Simulation summary

| compound | system | method | remark | change in the conduction band offset (GaSe-type AlS's edge minus the polar layer's) [eV] | change in the mean electrostatic potential at GaSe-type AlS's atoms relative to the polar layer's [V] |
|---|---|---|---|---|---|
| monolayer GaSe-type AlS on a polar monolayer of CuInP2S6 | √3×√3 on 1×1 cells, rotated by 30°, the polar layer strained to fit, as the polar layer's dipole switches from away from GaSe-type AlS to toward it | rev-vdW-DF2 with spin-orbit coupling | not checked against measurements | -0.575 | 0.490 |